The 36 Zn atoms in amorphous InGaZnO_x (In/Ga/Zn molar ratio 2/1/3) (quenched sample no. 1, free of defects) was studied in HSE06 on r2SCAN geometries (remark: such values missed their lab check; a learned potential made the glass), where its average absolute nuclear quadrupole coupling constant C_Q of ⁶⁷Zn across all sites equals 23.7 MHz, its mean abs(C_Q) of ⁶⁷Zn (30 sites, Zn–O CN = 4) equals 22.0 MHz and its mean abs(C_Q) of ⁶⁷Zn (4 sites, Zn–O CN = 5) equals 23.1 MHz.
Within r2SCAN+rVV10, a surface Rh atom (bonded to 9 Rh, and to O of the adsorbate; 0.1 Å above the adsorbate-free surface's top heavy atom) beside intact adsorbed H2O2 on bare Rh(111) (coverage 1.01 per nm²) (remark: at best metastable, as a reacted form is lower) is found to have a smallest bond length d(Rh–Rh) of 2.68 Å, a largest bond length d(Rh–Rh) of 2.70 Å and a rhodium–oxygen bond distance to the adsorbate of 2.19 Å.
Within r2SCAN+rVV10, Ru(EtCp)2 adsorbed on bare Ge(100), with buckled dimers (p(2×2)) (molecular adsorbate, areal density 0.78 nm⁻²) is found to have a surface deformation energy of 0.65 eV, an adsorbate preparation energy of 0.53 eV, an E_int between the deformed adsorbate and surface of -2.31 eV and a ΔE_c,nl on adsorption (nonlocal dispersion term) of -0.80 eV.
the surface reaction RuHCl(CO)3* + H* ⟶ RuCl(CO)3* + H2* on the Ru(0001) slab was studied in rev-vdW-DF2 (remark: this method missed its lab check; a ligand is bound by another atom than usual; only an estimate, as no saddle converged), where its activation barrier with respect to the separately adsorbed reactants equals 0.92 eV.